Computed values

When TiCl4 adsorbed on a-TiO2 with a surface OH coverage of 4.1 per nm² (1.46 nm² supercell) is calculated with optB88-vdW//r2SCAN+rVV10 (remark: not checked against measurements; one patch of a glass that a learned potential made; the adsorbed molecule has a nearly broken bond), the molecular ΔE_ads (negative for binding) is -1.43 eV.
When MoO2Cl2 adsorbed on a full inhibitor layer of butanoic acid (bound by nPrCOOH → C4H7O* + O* + ½ H2; 3.9 per nm²), less one molecule per cell, on bare Mo(110) slab (1.54 nm² supercell) is calculated with optB88-vdW//r2SCAN+rVV10 (remark: not checked against measurements), the molecular ΔE_ads (negative for binding) is -2.53 eV.
When MoCl5 adsorbed on a full inhibitor layer of aniline (bound by aniline → C6H6N* + ½ H2; 4.5 per nm²), less one molecule per cell, on pristine TiN(100) (1.78 nm² supercell) is calculated with optB88-vdW//r2SCAN+rVV10 (remark: not checked against measurements; the adsorbed precursor is ionized, so this holds only at about one per cell), the molecular ΔE_ads (negative for binding) is -1.42 eV.
When bis(ethylcyclopentadienyl)ruthenium adsorbed on a full inhibitor layer of iodoethane (bound by EtI → C2H4* + I* + ½ H2; 2.5 per nm²), less one molecule per cell, on bare Ru(0001) slab (1.57 nm² supercell) is calculated with optB88-vdW//r2SCAN+rVV10 (remark: not checked against measurements), the molecular ΔE_ads (negative for binding) is -1.11 eV.
We ran optB88-vdW//r2SCAN+rVV10 on bis(ethylcyclopentadienyl)ruthenium adsorbed on a full inhibitor layer of acetylacetone (enol) (bound by Hacac + OH* → C5H7O2* + H2O; 3.6 per nm²), less one molecule per cell, on a-Al2O3 with a surface OH coverage of 7.2 per nm² (1.11 nm² supercell) (remark: not checked against measurements; one patch of a glass that a learned potential made; the slab has a lower form) and found that its molecular ΔE_ads (negative for binding) is -0.95 eV.
When N,N-dimethylaniline adsorbed on a-SiO2 with a surface OH coverage of 4.1 per nm² (1.45 nm² supercell) is calculated with optB88-vdW//r2SCAN+rVV10 (remark: not checked against measurements; one patch of a glass that a learned potential made; the slab has a lower form), the molecular ΔE_ads (negative for binding) is -1.33 eV.
We ran rev-vdW-DF2//r2SCAN+rVV10 on tricarbonyl(trimethylenemethane)ruthenium adsorbed on a full inhibitor layer of ethanol (bound by EtOH → C2H5O* + ½ H2; 5.4 per nm²) on bare Co(0001) (1.47 nm² cell) (remark: not checked against measurements) and found that its molecular ΔE_ads (negative for binding) is -0.30 eV.
We ran rev-vdW-DF2//r2SCAN+rVV10 on 1-octanethiol adsorbed on amorphous Si3N4 surface with 4.3 NH2 nm⁻² and 4.3 NH nm⁻² (2.33 nm² supercell) (remark: not checked against measurements; one patch of a glass that a learned potential made; the slab has a lower form) and found that its molecular ΔE_ads (negative for binding) is -0.96 eV.